Computed values

| Compound | Space group | Case | Theory | Surface energy per unit area [J m⁻²] |
|---|---|---|---|---|
| Ni4SnGe | P21/m | (10-1) surface, no spin | DFT (r2SCAN) | 1.3 |